DFT results

r2SCAN meta-GGA gives Ba3SrRu2O9 (C2/c) a formation energy relative to the convex hull of 0.0 meV/atom, an E_coh of 5.39 eV/atom and a theoretical density of 6.02 g/cm^3.

HSE06 hybrid DFT predicts that the H_i-v_Ga associate in beta-gallium oxide (C2/m) (remark: v_Ga–H_i(+2) can rearrange into a lower defect; the host may rearrange around v_Ga–H_i(+2); v_Ga–H_i can rearrange into a lower defect) has a total magnetization for charge state q = +2 of 2 μ_B.